{"formula": "palladium antimonide PdSb", "sg": "F-43m", "xc": "DFT (PBEsol)", "formation energy from the elements [eV per atom]": 0.02}
{"formula": "lanthanum gallium aluminum oxide La2GaAlO6", "sg": "R-3", "xc": "SevenNet-0+D3(BJ) (machine-learned potential)", "formation energy from the elements [eV per atom]": -3.14}
{"formula": "Lu2HfSiO7", "sg": "Cm", "xc": "SevenNet-0 (machine-learned potential)", "formation energy from the elements [eV per atom]": -3.44}
{"formula": "cobalt nickel silicide CoNi3Si4", "sg": "Pm", "xc": "DFT (PBEsol)", "remark": "doubtful: it includes the strain energy of another functional's geometry", "formation energy from the elements [eV per atom]": -0.60}
{"formula": "tantalum hafnium silicide Ta2HfSi6", "sg": "C222", "xc": "DFT (PBE)", "formation energy from the elements [eV per atom]": -0.49}
{"formula": "strontium tin niobium oxide Sr2SnNbO6", "sg": "P4/mmm", "xc": "SCAN", "remark": "doubtful: it includes the strain energy of another functional's geometry", "formation energy from the elements [eV per atom]": -2.79}
{"formula": "copper zinc tin oxide CuZnSn2O6", "sg": "R3", "xc": "vdW-DF-cx", "remark": "doubtful: it includes the strain energy of another functional's geometry", "formation energy from the elements [eV per atom]": -1.39}
{"formula": "SnGe3Se2Te2", "sg": "Pm", "xc": "DFT-LDA", "remark": "doubtful: it includes the strain energy of another functional's geometry", "formation energy from the elements [eV per atom]": -0.15}
{"formula": "HfTi2GeO8", "sg": "Pm", "xc": "SevenNet-l3i5 (machine-learned potential)", "formation energy from the elements [eV per atom]": -2.74}
{"formula": "samarium manganese rhodium oxide Sm2MnRhO6", "sg": "P21/c", "xc": "PBE+U", "formation energy from the elements [eV per atom]": -2.76}
{"formula": "ordered W0.75Mo0.25O2", "sg": "P-6m2", "xc": "rVV10", "formation energy from the elements [eV per atom]": -2.02}
{"formula": "GeZrO4", "sg": "R-3m", "xc": "SevenNet-0+D3(BJ) (machine-learned potential)", "formation energy from the elements [eV per atom]": -2.27}
{"formula": "lead titanium hafnium oxide PbTi2HfO6", "sg": "P4/mmm", "xc": "SevenNet-0 (machine-learned potential)", "formation energy from the elements [eV per atom]": -2.42}
{"formula": "ordered Ge0.75Si0.25O2", "sg": "Immm", "xc": "DFT (PBEsol)", "formation energy from the elements [eV per atom]": -1.89}
{"formula": "ruthenium niobium tungsten carbide RuNb2WC4", "sg": "Pmm2", "xc": "DFT-LDA", "remark": "doubtful: it includes the strain energy of another functional's geometry", "formation energy from the elements [eV per atom]": -0.11}
{"formula": "Ge2SeCTe5", "sg": "P3m1", "xc": "rVV10", "formation energy from the elements [eV per atom]": 0.46}